Simulation summary

According to PBEsol ΔSCF on r2SCAN+rVV10 geometries, a surface Ru atom (bonded to 6 Al and 4 Ru, and to C of the adsorbate; 0.1 Å above the adsorbate-free surface's top heavy atom; one of 2 alike) beside intact adsorbed CoCp(CO)2 on bare, unpassivated (110) RuAl (coverage 1.00 per nm²) (remark: its lab check passed, but had no case like this) has a ΔE<sub>B</sub>(Ru 3d5/2) relative to the substrate line of 0.41 eV.